Simulation summary

Compound & Symmetry & System & Method & Density of states within about 0.4 eV of the Fermi energy [states/eV per atom] \\
\hline
Cu$_{2}$C$_{3}$S$_{3}$ & P-1, #2 & Si-on-C substitution (site 3 of 3), doped with 8.33% silicon & DFT (PBEsol) & 0.226 \\